La₃Sb₂Se (P3̄m1, #164) by r²SCAN+rVV10 → real dielectric function ε1(633 nm) 9.8, imaginary dielectric function ε2(633 nm) 7.5
Cs₂PbCl₄ (I4/mmm, #139) by r²SCAN+rVV10 → average Bader volume of Cs 41.1 Å³, average Bader volume of Pb 22.5 Å³, average Bader volume of Cl 36.8 Å³
C12H13F3N2O4 (P21) by r²SCAN+rVV10 → energy separation between the two highest valence bands 0.00 eV
Pd₃PtZn (C2/c, #15) by r2SCAN → Pd-4d N(EF) per eV per Pd atom 1.28, Pt-5d N(EF) per eV per Pt atom 1.55, Zn-3d N(EF) per eV per Zn atom 0.010
MgRh₄Zn₂In (P4/mmm, #123) by r2SCAN → Bader partial charge averaged over Mg sites 1.60 e, Bader partial charge averaged over Rh sites -0.77 e, Bader partial charge averaged over Zn sites 0.39 e, Bader partial charge averaged over In sites 0.71 e
ScMgCu₄In₂ (P4/mmm, #123) by r2SCAN → bulk elastic modulus 99 GPa
LaI2F (R3m) by r²SCAN+rVV10 → hole effective mass in the ab plane 1.2 m_e, effective hole mass along the crystallographic c axis 2.7 m_e
Tl₂SrPuCl₈ (P1̄, #2) by r²SCAN+U → EFG tensor eigenvalue Vzz for Tl 14.5 ×10²¹ V/m², Tl quadrupolar asymmetry parameter ηQ 0.12, EFG tensor eigenvalue Vzz for Sr 6.64 ×10²¹ V/m², Sr quadrupolar asymmetry parameter ηQ 0.96, modulus of the strontium nuclear quadrupole coupling e²Qq/h 49.0 MHz, highest Sr NQR frequency 7.52 MHz